Q: What does DFT-LDA give for BaSr3Au6 (Amm2, #38) (remark: doubtful: it includes the strain energy of another functional's geometry)?
A: The enthalpy of mixing ΔH_mix from the Cmcm end members Ba2Au3 and Sr2Au3 is 19.63 meV/atom.